Calculated properties

Calculations on a single chromium adatom on the bare NiSi(010) surface indexed in the Pnma setting with b as the smallest lattice parameter with r2SCAN+rVV10 (remark: this method missed its lab check on metal adatoms; the thin slab distorts; the surface is metastable, as it has a lower form; one such structure, met by chance) yield an adsorption energy from the free atom, once it has entered or rearranged the surface of -3.913 eV. Calculations on a single Co adatom on Co(0001) with Sb in a quarter of its top layer with RPBE (remark: the same calculation in r2SCAN+rVV10 missed its lab check on metal adatoms; the added element's arrangement is assumed; one such structure, met by chance) yield an adsorption energy from the free atom, once it has entered or rearranged the surface of -4.368 eV. With r2SCAN+rVV10, we obtain for a single Al adatom at an Ta-substituted B-type step of Al(111), with every second edge atom replaced by Ta (remark: this method missed its lab check on metal adatoms; the added element's arrangement is assumed; one such structure, met by chance) an adsorption energy from the free atom, once it has entered or rearranged the surface of -3.957 eV. Calculations on a tantalum adatom on rhodium (110) with DFT (PBEsol) (remark: the same calculation in r2SCAN+rVV10 missed its lab check on metal adatoms; one such structure, met by chance) yield an adsorption energy from the free atom, once it has entered or rearranged the surface of -10.209 eV. With DFT (PBEsol), we obtain for a single W adatom on Cu(111) with Mo in a quarter of its top layer (remark: the same calculation in r2SCAN+rVV10 missed its lab check on metal adatoms; the added element's arrangement is assumed; one such structure, met by chance) an adsorption energy from the free atom, once it has entered or rearranged the surface of -7.398 eV. Calculations on a single Mn adatom at an A step (with a square microfacet) of Ag(111) with r2SCAN+rVV10 (remark: this method missed its lab check on metal adatoms; one such structure, met by chance) yield an adsorption energy from the free atom, once it has entered or rearranged the surface of -2.833 eV. With DFT (PBEsol), we obtain for one Ru atom coadsorbed with 0.25 monolayer of Cl on Ir(111) (remark: the same calculation in r2SCAN+rVV10 missed its lab check on metal adatoms; the added element's arrangement is assumed; one such structure, met by chance) an adsorption energy from the free atom, once it has entered or rearranged the surface of -6.804 eV.